Computed values

* monoclinic HfO2 (space group P21/c), Sr on Hf's site next to W on Hf's site, charge -2, spin 1, about C1 symmetry, nucleus: Hf with 7 O at 2.06 to 2.26 Å, 3.4 Å from the atom with the most spin: PBEsol on HSE06 geometries (remark: hardly checked against measurements for such a metal; the isotropic part lacks core polarization) isotropic ¹⁷⁷Hf hyperfine coupling a 8.19 MHz, axial ¹⁷⁷Hf hyperfine coupling b (A∥ = a + 2b) -0.23 MHz